DFT results

We ran r2SCAN on a (110) slab of Nb2MnPd intermetallic in P4/mmm (8.1-Å-thick slab) and found that its vacuum work function is 4.21 eV.
We ran LDA on a (100) slab of BaAg2GaGe (barium silver gallium germanide) in P4/nmm (6.8-Å-thick slab) and found that its vacuum work function is 3.34 eV.
When the (001) surface of Hf6MnZn5 in Immm (13.7 Å film) is calculated with HSE06, the vacuum work function is 4.42 eV.
When neutral antisite As on the S sublattice (next to 1 As and 2 Mn) in a sheet of MnAsS4 (36-site supercell) is calculated with r2SCAN (remark: doubtful), the vacuum work function is 5.70 eV.